DFT results

## HCOOH(ads) → CHOH(ads) + O(ads) on Mo(110) at a PhEt precoverage of 1.7 nm⁻², 1.75 nm² cell, PhEt: ethylbenzene
RPBE//rev-vdW-DF2 results
remark: the search may have missed a lower arrangement of the layer
reaction barrier measured from the adsorbed reactant: 0.45 eV
activation barrier for the back reaction starting from separately adsorbed products: 1.64 eV

## reaction chd* → cyclo[CH2CHCHCHCHCH]* + H* on Ru(0001) precovered with 1.9 (EtCp) per nm², 1.59 nm² cell, chd: 1,3-cyclohexadiene
RPBE//rev-vdW-DF2 results
reaction barrier measured from the adsorbed reactant: 0.57 eV

## cyclo[CH(CH$_{2}$CH$_{3}$)CH$_{2}$CH$_{2}$CH$_{2}$CH$_{2}$]* → cyclo[C(CH$_{2}$CH$_{3}$)CH$_{2}$CH$_{2}$CH$_{2}$CH$_{2}$]* + H* on Rh(211)
rev-vdW-DF2 results
remark: this method missed its lab check
reaction barrier measured from the adsorbed reactant: 0.48 eV
apparent activation barrier, referenced to the gas-phase reactant: -0.49 eV